Computed values

| Crystal | Case | Theory | Remark | Segregation energy E<sub>seg</sub> relative to the centre of the film (negative if favourable) [eV per La] |
|---|---|---|---|---|
| free-standing ZrO<sub>2</sub> slab (parent phase: polar orthorhombic Pca21, orientation: (010), cation layers: 6) | polar c axis, 2×1 surface cell (54 Å²), unpassivated, 2 La_Zr + 1 V_O per cell, La in the subsurface (second) cation layer | PBEsol on r2SCAN+rVV10 geometries | the same calculation in r2SCAN+rVV10 missed its lab check; the doped film is only metastable with the dopants in the middle | -0.022 |